Calculated properties

- CaIr$_{4}$Zn$_{8}$ (space group I4/mmm), neutral zinc vacancy (next to 4 Ir and 6 Zn), 26-atom supercell: r2SCAN meta-GGA density of states N(E) averaged over approximately E$_{F}$ ± 0.4 eV 0.393 states/eV per atom
- Pb$_{4}$CdS$_{5}$(100) (space group Immm), 4.1 Å thin film: r2SCAN meta-GGA geometric slab thickness excluding atomic radii 2.916 angstrom, closest atom–atom distance 2.452 angstrom
- TiMo$_{3}$Te$_{8}$ (space group Cm): DFT-LDA density of states N(E) averaged over approximately E$_{F}$ ± 0.4 eV 0.471 states/eV per atom
- La$_{4}$PdPtN$_{4}$ (space group Cmmm): HSE06 hybrid DFT (remark: doubtful: it includes the strain energy of another functional's geometry) ΔE$_{f}$ -1.37 eV/atom
- Ti$_{3}$FeRh$_{2}$(110) (space group P4/mmm), 4.1 Å thin film: rMS-RPBEl (remark: doubtful: it includes the strain energy of another functional's geometry) γ$_{surf}$ 2.12 J m-2
- YTiIr2Al (space group I-4m2): r2SCAN meta-GGA ΔE$_{f}$ -0.98 eV/atom
- ZrCd$_{3}$(111) (space group Pm$\bar{3}$m), 10.0 Å thin film: DFT (PBEsol) γ$_{surf}$ 1.18 J m-2
- Ca3La5Se8 (space group R-3m), neutral Ca vacancy, 32-atom cell: DFT (PBEsol) density of states N(E) averaged over approximately E$_{F}$ ± 0.4 eV 0.430 states/eV per atom
- La$_{3}$InGe(110) (space group Fmmm), 8.7 Å thin film: r2SCAN meta-GGA density of states N(E) averaged over approximately E$_{F}$ ± 0.2 eV 0.960 states/eV per atom
- ordered InP$_{0.625}$As$_{0.375}$ (space group P3m1), neutral indium interstitial, supercell size: 48 atoms, reference: pure elements: DFT (PBEsol) (remark: doubtful) formation energy 2.02 eV
- ScZr$_{3}$In$_{3}$(0001) (space group P6$_{3}$/m), 12.2 Å thin film: HSE06 hybrid DFT WF 3.90 eV
- Sr$_{2}$Pt$_{5}$Ag$_{5}$ (space group Pmmm), lithium on the silver site (12-fold site), 1 out of 10: HSE06 hybrid DFT substitution energy E$_{sub}$ -0.67 eV